Computed values

atomic F adsorbed on amorphous HfO2 with 6.7 F per nm², coverage 0.84 per nm²; ωB97M-V//r²SCAN+rVV10 (remark: not checked against measurements; one small patch, and a learned potential made the glass; the surface is metastable, as it has a lower form); binding energy to the surface (negative if bound): -2.46 eV; E_ads (vs. ½ F₂): -1.64 eV
H/Si(100)-(2×1) (1 ML, one H per dimer atom), Cl atom (in Cl2P; bonded to P; one of 2 alike) of reacted PCl3 (split into Cl2P (on Si) and Cl (on Si)), coverage 0.85 per nm²; PBEsol ΔSCF on r²SCAN+rVV10 geometries (remark: its lab check passed, but had no case like this; other products may be lower); Cl 2p3/2 core-electron binding energy (CEBE) from the adsorbate-free substrate's vacuum level on a scale anchored to one measured line: 204.13 eV
Mg/Ta co-substituted AlN in the layered hexagonal phase, kept flat, with cation-site fractions of 25% and 12.5%, respectively, clamped to the wurtzite phase's (0001) plane at +1% biaxial strain, one quasi-random Al30Mg12Ta6N48 cell; r²SCAN+rVV10 (remark: not checked against measurements); cell length a: 3.250 Å; cell length c: 4.416 Å
Zn on the Si site at the Σ11 (113)[11̄0] symmetric tilt grain boundary in fluorite CoSi₂, one solute atom per 0.94 nm²; DFT (r2SCAN) (remark: not checked against measurements); impurity segregation energy at the most favourable site with respect to a substitutional lattice site in bulk CoSi₂ (negative = exothermic): -1.03 eV
β-Ga₂O₃ (space group C2/m), hydrogen–vacancy defect pair (Hᵢ–V_O), charge +1, at a 3-fold site of O, Cs symmetry, local vibrational mode: the only one, mainly a stretch of Ga-H; HSE06 at r²SCAN's lattice (remark: the H fills the vacancy); harmonic wavenumber ν̃: 1638 1/cm
amorphous InGaZnO₄ (a-InGaZnO₄), O atom (bonded to 1 In and 2 Ga; 2.30 Å from the defect) at interstitial H (charge +1; as a hydroxyl; nearest metals Ga at 2.4 Å, Zn at 2.5 Å, Zn at 2.7 Å, Zn at 2.8 Å and Ga at 2.9 Å); HSE06 on r²SCAN geometries (remark: such values missed their lab check; a learned potential made the glass; includes a lasting rearrangement of the glass); C_Q (e²qQ/h) of ¹⁷O: 5.31 MHz
gaseous VO(OMe)3; PBE0-D3(BJ); dipole moment: 0.50 D; energy of the highest-lying occupied molecular orbital: -7.92 eV; calculated ΔE_HOMO-LUMO: 6.22 eV; ZPE correction to the electronic energy: 340.2 kJ mol⁻¹; S°_298: 445 J/(mol K); harmonic wavenumber of the strongest infrared band: 1143 1/cm
zinc-blende GeSi (space group F4̄3m), hafnium at the germanium position, ordered model, neutral, Hf relaxed off the site, 1e20 defects/cm³; HSE06 (partly with r²SCAN force constants) + T-matrix and Boltzmann transport (remark: the same calculation in r2SCAN missed its lab check; from a small supercell, whose images affect the defect strongly; the real, disordered material conducts heat much less well); average phonon-defect scattering rate at 0.5 THz due to the mass difference only: 0.021 ns⁻¹; average phonon-defect scattering rate at 1 THz due to the mass difference only: 0.44 ns⁻¹; average phonon-defect scattering rate at 1.5 THz due to the mass difference only: 3.8 ns⁻¹; average phonon-defect scattering rate at 2 THz due to the mass difference only: 41 ns⁻¹; average phonon-defect scattering rate at 3 THz due to the mass difference only: 57 ns⁻¹; average phonon-defect scattering rate at 4 THz due to the mass difference only: 35 ns⁻¹
(101̄0) facet of LaCl₃, reaction La(hfac)* + Cl* + Hhfac(g) → La(hfac)2* + HCl(g) at a top La atom (originally bonded to 8 Cl), 1.96 nm² cell; r²SCAN+rVV10 (remark: not checked against measurements); energy change on ligand uptake: -0.33 eV
Al(CH₃CH(CH₃)O)(C₂H₅)(ad) → Al(C₂H₅)(ad) + CH₃CH(CH₃)O(ad) on γ-TiAl(110) (Al termination); harmonic transition-state theory on RPBE//rev-vdW-DF2; log10(kf/s⁻¹) at 200 °C: 5.9; log10(kf/s⁻¹) at 300 °C: 7.0; log10(kf/s⁻¹) at 400 °C: 7.9; log10 of the reverse rate coefficient in s⁻¹ per surface site at 300 °C, for unit coverages of the reacting species: 7.6
amorphous indium gallium zinc oxide with an atomic ratio of In:Ga:Zn = 1:1:2, Zn atom (neighbours O at 1.92, 1.97, 2.05 and 2.05 Å; H at 1.70 Å; nearest metal In at 2.91 Å; 1.7 Å from the defect) at interstitial H (charge 0; as H on metal; nearest metals Zn at 1.7 Å, Ga at 2.0 Å, Zn at 2.3 Å, Ga at 2.5 Å and Ga at 3.4 Å); HSE06 on r²SCAN geometries (remark: a learned potential made the glass; the structure isn't a minimum in HSE06; the isotropic part lacks core polarization; this form is never the stable one in HSE06); zinc-67 isotropic hyperfine constant: -47.2 MHz; smallest-magnitude principal value of the ⁶⁷Zn hyperfine tensor: -32.0 MHz; principal value of A(⁶⁷Zn) with the second-largest magnitude: -46.5 MHz; zinc-67 principal hyperfine parameter A of largest magnitude: -63.0 MHz
amorphous In-Ga-Zn oxide (In:Ga:Zn = 5:1:3), In atom (bonded to 6 O; 3.83 Å from the defect) at an O vacancy (charge 0; the missing O was bonded to 2 In, 1 Ga and 1 Zn; nearest metals In at 1.6 Å, In at 2.0 Å, Zn at 2.5 Å, Ga at 2.8 Å and Zn at 3.6 Å); HSE06 on r²SCAN geometries (remark: such values missed their lab check, which had only other elements; a learned potential made the glass; the sign means little, as η is near 1); quadrupole coupling constant C_Q of ¹¹⁵In: 139 MHz
bare RuAl(110), W atom (bonded to O and 4 Cl, and to 2 Ru of the surface) of intact adsorbed WOCl4, coverage 1.00 per nm²; PBEsol ΔSCF on r²SCAN+rVV10 geometries (remark: its lab check passed, but had no case like this; its calibration, in a metal, may not carry over; at best metastable, as a reacted form is lower; less sure for a transition metal in a compound); W 4f7/2 binding energy (referenced to the Fermi level, calibrated to one measured line): 32.77 eV
gaseous HfCp2(OMe)2, name: bis(cyclopentadienyl)dimethoxohafnium; ωB97X-D3(BJ); ZPE correction: 6.915 eV
intermetallic NiAl (space group Pm3̄m), free-standing (111) nanofilm (thickness 0.74 nm), 9 atomic layers, both faces Al-terminated, with 7.1 N atoms/nm² adsorbed in an ordered layer on the top face; RPBE on rescaled r²SCAN geometries (remark: this method missed its lab check on elements' work functions); WF (avg. of top and bottom faces): 4.21 eV
MoO2Cl adsorbed on Si-terminated Mo3Si(110); detailed balance with unit sticking on rev-vdW-DF2 (remark: this method missed its lab check on binding energies); log10(kd/s⁻¹) for desorption at 200 °C: -26.2; log10(kd/s⁻¹) for desorption at 300 °C: -18.4; log10(kd/s⁻¹) for desorption at 400 °C: -12.9
clean Cu(111), reaction HfCl4 → HfCl3* + Cl* at a full inhibitor layer of acetylacetone (enol) (bound by Hacac → C5H7O2* + ½ H2; 2.7 per nm²), less one molecule per cell,, 1.48 nm² cell; optB88-vdW//r²SCAN+rVV10 (remark: not checked against measurements; its electronic state is in doubt); reaction barrier from the adsorbed state: 1.00 eV
amorphous SiO2 with 4.1 OH per nm², reaction O-H* + SiH2(NEt2)2 → O-SiH(NEt2)2* + H2 (first ligand exchange), 1.45 nm² cell; r²SCAN+rVV10 (remark: one patch of a glass that a learned potential made); d_Si–O (newly formed bond, final state): 1.65 Å
beta-Si₃N₄ (space group P6₃/m), phosphorus–oxygen defect pair (P_Si–O_N), charge +1, spin 1/2, on the N site with 3 Si at a mean 1.73 Å, about Cs symmetry, nucleus: Si with 4 N at 1.71 to 1.79 Å, 2.76 Å from the atom with the most spin, mean of 2 alike; hybrid DFT (HSE06) (remark: this charge is never the stable one; the isotropic part lacks core polarization); eigenvalue of A(²⁹Si) closest to zero: -3.61 MHz; median-magnitude eigenvalue of A(²⁹Si): -3.89 MHz; ²⁹Si A-tensor eigenvalue of greatest magnitude: -7.74 MHz
individual Mn atom on a free-standing 1H-TaS₂ membrane with a single-atom Ta vacancy; RPBE on rev-vdW-DF2 geometries (remark: the same calculation in r2SCAN+rVV10 missed its lab check); −ΔE_ads at the most stable site, relative to the free atom: 7.26 eV; relative energy of the deepest site (zero: adatom on pristine sheet): -4.27 eV
V_O in a-In-Ga-O (In:Ga = 2:1), 180-atom sample no. 1; DFT (r2SCAN) (remark: a learned potential made the glass; not checked against measurements); mean O-site energy relative to the most stable form identified, over all O sites, +2 charge state, local relaxations only: 1.50 eV; σ(E) across all O sites, charge state +2, local relaxation only: 0.68 eV
titanium silicide TiSi₂ (space group Fddd), antimony at the titanium position, with a the shortest axis and c the longest; DFT (r2SCAN) (remark: not checked against measurements); formation energy relative to the most stable Sb site in the extreme Ti-rich limit, where a native defect has zero formation energy: 5.21 eV; formation energy relative to the most stable Sb site in the extreme Si-rich limit, where a native defect has zero formation energy: 0.00 eV; E_f − E_f,min for Sb sites at mid-range chemical potentials: 2.47 eV
clean Ru(0001), reaction [I]* + Hf(NMe2)4 → NMe2* + [I]Hf(NMe2)3 (Hf(NMe2)4 = tetrakis(dimethylamido)hafnium) at a full inhibitor layer of iodoethane (bound by EtI → C2H4* + I* + ½ H2; 2.5 per nm²), 1.57 nm² cell, gas at 10 Pa; transition-state theory on r²SCAN+rVV10 (remark: not checked against measurements; from a constrained structure, not a true saddle; the products lie above the transition state; with estimated vibrations); log₁₀ of the Arrhenius prefactor for the surface reaction starting from the adsorbed state, in s⁻¹, at 250 °C: 8.6; lg(k/s⁻¹) for the reaction starting from the adsorbed state, 250 °C: -7.4
CHF₃ on fluorinated monoclinic ZrO₂(1̄11) with 18.0 F/nm², coverage 0.75 per nm², intact; r²SCAN+rVV10 (remark: the surface is metastable, as it has a lower form); energy cost of deforming the surface to its adsorbed geometry: 0.11 eV; E_def(adsorbate): 0.05 eV; interaction energy of adsorbate and substrate frozen in their adsorbed geometries: -0.60 eV; nonlocal dispersion component of E_ads: -0.23 eV; ΔZPE of adsorption: 0.03 eV; top harmonic vibrational wavenumber of the adsorbate: 3154 1/cm
gas-phase reaction SiCl3(CH2CH2CH3) + Si(NH2)4 → SiCl2(NH2)(CH2CH2CH3) + SiCl(NH2)3, second reactant: a molecular model of an amino group; surface modeled: silicon nitride; ωB97X-D3(BJ); interatomic distance R(Si-N) of the newly created bond in the first product: 1.70 Å; MBO(Si–N) for the new bond in the first product: 1.28; charge on Si in the first product from Hirshfeld population analysis: 0.40 e; length of the newly formed Si–Cl bond in the second product: 2.07 Å; Mayer bond order (MBO) of the newly formed Si–Cl bond in the second product: 1.10; q_Hirshfeld(Si) in product 2: 0.44 e
clean Co(0001), HfCl4 adsorbed on a full inhibitor layer of acetic acid (bound by AcOH → C2H3O2* + ½ H2; 6.8 per nm²), 1.47 nm² cell; r²SCAN+rVV10 (remark: not checked against measurements); molecular adsorption energy (negative if bound): -0.36 eV
B₂H₆/AlN(0001) with NH₂ and NH₃ on the top-layer Al atoms in a 3:1 ratio, coverage 1.00 per nm², intact; HSE06-D3//r²SCAN+rVV10 (remark: not checked against measurements; the slab has an unscreened polarization field); binding energy to the surface (negative if bound): -0.28 eV
gaseous MoF2Cl2, name: dichlorodifluoromolybdenum; PBE0-D3(BJ)//ωB97X-D3(BJ) (remark: the singlet is spin-contaminated, so the true gap is probably about twice this); singlet–triplet splitting ΔEST (singlet minus triplet, no ZPE): 0.37 eV
the (31-42) twin boundary in hcp Ti; RPBE (remark: the same calculation in r2SCAN missed its lab check; may depend on the cell's size; the boundary is a wide layer); grain-boundary energy, γGB: 0.680 J/m²
Hf substituting for Zr at the 180° domain wall on (100) in ferroelectric orthorhombic (Pca2_1) ZrO₂, with the tetragonal pattern kept and the polar layers in register, charge 0, defect at (0, 0, 0) of the non-polar parent's cell, one defect per 51 Å² of wall, wall moving with oxygen staying in its cation tetrahedron; r²SCAN+rVV10 (remark: not checked against measurements; depends on the cell's width); intrinsic domain-wall motion barrier (no defect) for the same wall area: 0.171 eV
an O vacancy near the interface of Al2O3 on Ge(001), 0.4 Å into the amorphous Al2O3 from interface 1, the upper (001) face of Ge against Al2O3, total charge +1, reaction: H in the O vacancy → the vacancy + H on a nearby anion; HISS + transition-state theory with a kT/h prefactor (remark: one path at one site in one model; an end point may not be fully relaxed; may include a change elsewhere in the stack; more than one step, with one saddle converged; not checked against measurements); base-10 logarithm of the zero-point-corrected forward rate in s⁻¹ at 125 °C: -9.6; base-10 logarithm of the zero-point-corrected forward rate in s⁻¹ at 400 °C: -0.2
zircon-type HfSiO₄, aluminum at the silicon position, charge 0, spin 1/2, about Cs symmetry, nucleus: Al with 4 O at 1.70 to 1.82 Å, part of the defect, 1.82 Å from the atom with the most spin; r²SCAN on HSE06 geometries (remark: a lower, rearranged state exists); Voronoi spin population of the atom: -0.009 electrons